Simulation summary

trigonal ZnCuO₂ (P3m1, #156), F dopant on an O site (F_O) (site 3 of 6), substituted fraction x = 1/18 by vdW-DF2 → density of states within about 0.4 eV of the Fermi energy 0.646 states/eV per atom
monoclinic Sn₅GeSi₄ (Cm, #8) by GGA-PBEsol → density of states within about 0.4 eV of the Fermi energy 0.189 states/eV per atom
ZrGa2-type Al₂Ti by SCAN → density of states within about 0.4 eV of the Fermi energy 0.444 states/eV per atom
rhombohedral GaInPSb (R3m, #160) by LDA → density of states within about 0.4 eV of the Fermi energy 0.157 states/eV per atom
hexagonal CuTaS₂ (P6₃mc, #186), vanadium dopant on a Ta site, substituted fraction x = 1/8 by revPBE → density of states within about 0.4 eV of the Fermi energy 0.064 states/eV per atom
rhombohedral NbZrC₂ (R3̄m, #166), neutral Nb monovacancy (V_Nb), cell size N_atoms = 28 by RPBE → density of states within about 0.4 eV of the Fermi energy 0.274 states/eV per atom
tetragonal Cu₄SbAs (P4mm, #99), neutral Sb monovacancy (V_Sb), cell size N_atoms = 24 by GGA-PBE → density of states within about 0.4 eV of the Fermi energy 0.343 states/eV per atom
monoclinic Mo₄STe₇ (Pm, #6) by optB86b-vdW → density of states within about 0.4 eV of the Fermi energy 0.360 states/eV per atom